amorphous indium-zinc oxide (1:2 In:Zn), Zn atom (neighbours O at 1.91, 1.97 and 2.00 Å; H at 1.64 Å; nearest metal Zn at 2.72 Å; 1.64 Å from the defect) at an O vacancy holding one H (charge 0; as H on metal; the missing O was bonded to 1 In and 3 Zn; nearest metals Zn at 2.0 Å, Zn at 2.2 Å, Zn at 2.3 Å, In at 2.4 Å and Zn at 2.7 Å) by HSE06 on r2SCAN geometries (remark: a learned potential made the glass; it may ionize in a larger cell; this form is never the stable one in HSE06) → net s spin on the atom (in its PAW sphere) 0.003 electrons, net p spin on the atom (in its PAW sphere) 0.005 electrons, net d spin on the atom (in its PAW sphere) 0.001 electrons
Y(OH)2(H2O)–OY(OH)2(H2O) + H3O⁺(aq) (Y–O acid hydrolysis, Y2O3 cluster model), extra explicit H2O: 3, etchant: 1 mol/L, reaction type: hydrolysis by ωB97M-V/C-PCM//B3LYP-D4 (remark: this method missed its lab check; includes the metal's uptake of water; the metal may hold too few waters; forms with a further bridge, which can be much lower, were left out) → Gibbs energy of the reactant complex relative to the separated reactants (25 °C) -170.0 kJ/mol, Gibbs energy of the transition state relative to the separated reactants (Y-O breaks, 25 °C) -78.8 kJ/mol, Gibbs energy of the product complex relative to the separated reactants (25 °C) -90.5 kJ/mol
unimolecular decomposition of the isolated SiH2(NH2)2 cation to SiH2(NH2) + NH2⁺ by ωB97M-V//ωB97X-D3(BJ) (remark: not checked against measurements) → dissociation energy at 0 K 6.67 eV
La4Si4I3 (C2/m, #12), structure optimized with r2SCAN, axes chosen so that a > c > b by r2SCAN + SOC (remark: without dispersion, so weakly bound layers or chains may lie too far apart) → product ρλ of resistivity and mean free path (constant mean free path, from the conductivity's mean over directions) 78.1 ×10⁻¹⁶ Ω m²
(301)[010] symmetric tilt grain boundary in θ-CuAl2 by RPBE (remark: not checked against measurements; sensitive to the k-points) → grain boundary energy 0.455 J/m²
*AlH2I → *AlHI + *H on Al3Ta(110) (Al-terminated) by harmonic transition-state theory on RPBE//rev-vdW-DF2 → log10 of the forward rate constant in s⁻¹ (200 °C) 6.5, log10 of the forward rate constant in s⁻¹ (300 °C) 7.8, log10 of the forward rate constant in s⁻¹ (400 °C) 8.8, log10 of the reaction probability per collision from the gas (300 °C) 0.0
the gas-phase dissociative electron attachment e⁻ + MoF5(NHtBu) → MoF4(NHtBu) + F⁻ by PBE0-D3(BJ)//ωB97X-D3(BJ) (remark: not checked against measurements) → thermochemical threshold energy at 0 K -0.09 eV
amorphous Al2O3 with 7.2 OH per nm², reaction MoCl5 → MoCl4* + Cl* at a full inhibitor layer of trichloro(propyl)silane (bound by Si(nPr)Cl3 + H* → SiC3H7Cl2* + HCl; 2.7 per nm²), 1.11 nm² cell by optB88-vdW//r2SCAN+rVV10 (remark: not checked against measurements; from a constrained structure, not a true saddle; one patch of a glass that a learned potential made; the slab has a lower form) → transition-state energy (relative to the separated reactants) 0.47 eV, activation barrier (from the adsorbed state) 1.54 eV, shift of the transition-state energy by the inhibitor (inhibited less uninhibited surface, each at its best site) 2.05 eV
m-HfO2, Ir atom occupying a Hf lattice site (IrHf), overall spin moment 0 μB when the defect charge is -1, 1 μB when it is -2 by r²SCAN (remark: a lower electronic state was found; one charge is never the lowest (negative U); from an extrapolated curve; such values missed their lab check) → relaxation energy (charge -2, from the geometry of charge -1) 1.67 eV
gas-phase ion-pair formation e⁻ + ZnH(hmds) → ZnH⁻ + hmds⁺ (rearranged) + e⁻, hmds: bis(trimethylsilyl)amido by PBE0-D3(BJ)//ωB97X-D3(BJ) (remark: not checked against measurements) → thermochemical threshold energy at 0 K 8.73 eV
amorphous In-Ga-Zn oxide (In:Ga:Zn = 1:4:1), O atom (bonded to 1 In and 3 Ga at 1.87 to 2.56 Å), defect-free, quenched sample 1 by HSE06 on r2SCAN geometries (remark: such values missed their lab check; a learned potential made the glass) → quadrupole coupling C_Q of ¹⁷O -2.21 MHz
amorphous Ga-Zn oxide (Ga:Zn = 1:1), Ga atom (neighbours O at 1.82, 1.83, 1.92 and 1.92 Å; nearest metal Zn at 2.84 Å; 7.72 Å from the defect) at an O vacancy holding one H (charge 0; as H on metal; the missing O was bonded to 2 Ga and 2 Zn; nearest metals Zn at 1.9 Å, Zn at 2.0 Å, Ga at 2.4 Å, Ga at 2.4 Å and Zn at 3.1 Å) by HSE06 on r2SCAN geometries (remark: a learned potential made the glass; this form is never the stable one in HSE06) → net s spin on the atom (in its PAW sphere) 0.002 electrons, net p spin on the atom (in its PAW sphere) 0.002 electrons, net d spin on the atom (in its PAW sphere) 0.000 electrons
gas-phase dissociation Al(allyl)2⁺ → Al(allyl)⁺ (rearranged) + allyl by ωB97M-V//ωB97X-D3(BJ) (remark: not checked against measurements) → dissociation energy at 0 K 2.89 eV
SiOCH model surface of methylated a-SiO2 (2.8 Si-CH3/nm², 1.4 OH/nm²), SnCl4 adsorbed, 1.45 nm² surface unit cell by transition-state theory on rev-vdW-DF2//r2SCAN+rVV10 (remark: not checked against measurements; one patch of a glass that a learned potential made; the slab may have a lower form) → log10 of the rate constant of molecular desorption in s⁻¹ (150 °C) 12.9
hydroxylated monoclinic ZrO2(-111), with 4.5 bridging OH per nm², reaction O-H* + MoCp2H2 → O-MoH2(C5H5)* + CpH (MoCp2H2 = bis(cyclopentadienyl)dihydridomolybdenum), 1.33 nm² cell by ωB97M-V//r2SCAN+rVV10 (remark: r2SCAN+rVV10 missed its lab check on barriers; its electronic state is in doubt) → transition-state energy (relative to the separated reactants) 0.95 eV
amorphous indium-gallium oxide (1:1 In:Ga), Ga atom (bonded to 4 O; 3.75 Å from the defect) at interstitial H (charge -1; as a hydroxyl; nearest metals In at 2.4 Å, Ga at 2.5 Å, In at 2.5 Å, In at 2.7 Å and Ga at 3.0 Å) by LAK on r2SCAN geometries (remark: such values missed their lab check; a learned potential made the glass; metals trap two of the electrons, and in HSE06 such forms are almost never as stable as charge +1; includes a lasting rearrangement of the glass) → quadrupole coupling C_Q of ⁷¹Ga -22.2 MHz